Calculations on Al₂GaBiO₆ [C2/c] with r2SCAN + SOC yield a SOC-corrected r2SCAN band gap of 2.74 eV. With r2SCAN + SOC, we obtain for NpPaO₆ [I4/mmm] a SOC-corrected r2SCAN band gap of 0.57 eV.